First-principles data

| formula | space group | system | theory | result |
|---|---|---|---|---|
| monoclinic C4H9NO4Se | Pc | +0.8% biaxial strain in the (001) plane | r2SCAN+D3(BJ) | lattice constant a 7.177 Å; lattice constant b 4.888 Å; lattice constant c 11.99 Å; density 1.921 g/cm³; mean distance to the nearest neighbour 1.153 Å; shortest distance from H to its first shell of neighbours 1.024 Å |
| orthorhombic ErFe2C2 | Fddd | - | DFT-PBE | lattice constant a 5.930 Å; lattice constant b 8.352 Å; lattice constant c 8.934 Å |
| monoclinic Zr2SnSSe5 | Cm | - | r2SCAN+D3(BJ) | lattice constant a 6.578 Å; lattice constant b 11.33 Å; lattice constant c 6.204 Å; density 5.229 g/cm³; mean distance to the nearest neighbour 2.633 Å; β of the conventional cell 90.52 ° |
| monoclinic Pb2P3O10 | Cm | - | DFT (r2SCAN) | lattice constant a 5.534 Å; lattice constant b 14.80 Å; lattice constant c 4.910 Å; density 5.567 g/cm³; mean distance to the nearest neighbour 1.636 Å; β of the conventional cell 98.17 ° |